Computed values

| Compound | Space group | Case | Functional | Remark | Result |
|---|---|---|---|---|---|
| Ir₂PdPtSi₄ | Pm | neutral Pt-site vacancy, 32-site supercell | GGA-PBEsol | - | density of states within about 0.4 eV of the Fermi level 0.176 states/eV per atom |
| InAl3N4 | P3m1 | Zn substituting for Al (site 1 of 3), 1 in 12 | r²SCAN | - | theoretical widest gap near the Fermi level 1.863 eV; theoretical gap between filled and empty levels 0.000 eV |
| HfSi₆Ta₂ | C222 | neutral Ta-on-Hf antisite defect, 36-site supercell | r²SCAN | - | mean outward shift of the defect site's first shell of neighbours -0.019 Å; largest shift of a host atom 0.025 Å |
| AlB₃Cr(010) surface | Cm | 7.3 Å thick | DFT-LDA | doubtful | density of states within about 0.2 eV of the Fermi level 0.430 states/eV per atom |
| GaIn₂O₆Sc | R3 | - | r²SCAN | - | shear modulus (Hill average) 80.44 GPa; Young's modulus (Hill average) 211.1 GPa; highest zone-centre vibration of the computed cell 650.9 cm⁻¹; energy of mixing from InScO3 and InGaO3 in the R3c structure 4.220 meV/atom; Poisson's ratio (Hill average) 0.312; longitudinal speed of sound in a polycrystal 6.840 km/s |
| Al₃In₃P₂Sb₄ | P3m1 | Se-on-P substitution (next to 4 In), 1 of 6 replaced | PBEsol+D3(BJ) | doubtful: it includes the strain energy of another functional's geometry | substitution energy 0.1 eV |
| MgGePb2N4 | I-4 | - | GGA-PBEsol | - | density of states within about 0.4 eV of the Fermi level 0.218 states/eV per atom |
| AlMoSi | P3₂12 | - | GGA-PBEsol | - | volume 14 Å³ per atom |